Simulation summary

When bis(tert-butylimido)bis(dimethylamido)molybdenum adsorbed on a full inhibitor layer of trimethoxy(propyl)silane (bound by Si(nPr)(OMe)3 + H* → SiC5H13O2* + CH4O; 2.8 per nm²), less one molecule per cell, on amorphous SiO2 with 4.1 OH per nm² (1.45 nm² cell, gas at 10 Pa) is calculated with transition-state theory on rev-vdW-DF2//r2SCAN+rVV10 (remark: not checked against measurements; one patch of a glass that a learned potential made; the slab has a lower form; with estimated vibrations), the base-10 logarithm of the equilibrium fractional coverage of the intact adsorbate at 250 °C, without reactions is -8.5.